chalcopyrite cadmium silicon arsenide (No. 122)
functional: DFT-r2SCAN
magnetic moment per atom: 0.00 μB/atom

Ag3F5 (silver fluoride) (No. 12)
functional: DFT-r2SCAN
remark: the magnetic order is undecided
magnetic moment per atom: 0.12 μB/atom

Ca3Au2Ge3 (Cmcm)
functional: DFT-r2SCAN
magnetic moment per atom: 0.00 μB/atom

MnIrO4 (Cmmm)
functional: DFT-r2SCAN
magnetic moment per atom: 0.35 μB/atom

Tb3CuSnS7 (terbium copper tin sulfide) (No. 173)
functional: DFT-r2SCAN
remark: 4f moments left out
magnetic moment per atom: 0.00 μB/atom

Ti-V-In compound Ti2VIn (No. 123)
functional: DFT-r2SCAN
magnetic moment per atom: 0.00 μB/atom

CuGeAsSe (No. 160)
functional: HSEsol
magnetic moment per atom: 0.00 μB/atom

Nd5Ru19P12 (P-62m)
functional: DFT-r2SCAN
remark: 4f moments left out
magnetic moment per atom: 0.00 μB/atom

Mg4Mo2O9 (magnesium molybdenum oxide) (No. 15)
functional: r²SCAN+U
magnetic moment per atom: 0.13 μB/atom

NaTlO (C2/m)
functional: DFT-r2SCAN
magnetic moment per atom: 0.00 μB/atom

Fe-Co compound Fe4Co (No. 65)
functional: DFT-r2SCAN
magnetic moment per atom: 2.47 μB/atom

Cu2AgSbTe4 (No. 82)
functional: r²SCAN+rVV10
magnetic moment per atom: 0.00 μB/atom

α-copper(II) iodate
functional: r²SCAN+U
magnetic moment per atom: 0.00 μB/atom

TaCo2B (Pnma)
functional: DFT-r2SCAN
remark: the magnetic order is undecided
magnetic moment per atom: 0.00 μB/atom

ErPdSb (erbium palladium antimonide) (No. 216)
functional: r²SCAN+rVV10
remark: 4f moments left out
magnetic moment per atom: 0.00 μB/atom

V25O32 (vanadium oxide) (No. 5)
functional: DFT-r2SCAN
magnetic moment per atom: 0.00 μB/atom